compound; symmetry; system; functional; lattice thermal conductivity κ_L in the c direction at 300 K from the phonon BTE with the r2SCAN functional [W m-1 K-1]; observed
zinc-blende BP; F-43m; temperature: 300; DFT-r2SCAN; 470.78; thermal conductivity 540 W/(m K)
FeHfTe; F4̄3m; temperature: 300; DFT-r2SCAN; 22.19; -